## Sc$_2$SeS (space group #194)
r²SCAN results
absorption of a small sphere in water (400 to 700 nm): 38 μm²/μm³
absorption of a small sphere in water (700 to 1350 nm): 7.0 μm²/μm³

## ZnPt$_2$W (space group #123)
r²SCAN results
unscreened plasma energy of free electrons: 5.96 eV
least unscreened plasma energy over polarisations: 5.22 eV
plasmonic quality −ε1/ε2 at 633 nm: 0.26
sunlight absorbed by an opaque piece: 37 %
daylight through a 10 nm film: 23 %
width of hyperbolic range: 0.00 eV

## C$_{28}$H$_{26}$Si$_2$ (space group #2)
r2SCAN with spin–orbit coupling results
valence spin splitting: 0.00 meV
valence spin splitting coefficient α: 0.00 eV Å
conduction spin splitting: 0.00 meV
conduction spin splitting coefficient α: 0.00 eV Å

## Ni$_{21}$Si$_2$B$_6$ (space group #225)
r²SCAN results
field gradient Vzz (Si): 0.00 ×10²¹ V/m²
field gradient Vzz (B): 0.30 ×10²¹ V/m²
field gradient's asymmetry (B): 0.00
quadrupole coupling size (B): 0.297 MHz
highest NQR line (B): 0.149 MHz

## TmNa$_2$SbSe$_4$ (space group #10)
r2SCAN+rVV10 shifted to the HSE06 gap results
remark: 4f levels left out
theoretical onset above band gap: 0.30 eV
onset of direct absorption at 10 per μm: 2.63 eV
direct absorption at 589 nm: 1.2 per μm
efficiency of an ideal solar cell 0.5 μm thick by direct absorption: 17.8 %

## C10H16N4Se3 (space group P21)
r2SCAN with spin–orbit coupling results
valence spin splitting: 11 meV
valence spin splitting coefficient α: 0.14 eV Å
conduction spin splitting: 0.00 meV

## InBi$_4$Te$_7$ (space group #164)
r2SCAN+rVV10 results
mean Bader charge (Bi): 0.75 e
mean Bader charge (In): 0.72 e
mean Bader charge (Te): -0.53 e

## Pd$_{12}$Fe$_3$Cr (space group #123)
r²SCAN results
states at the Fermi level: 0.67 per eV per atom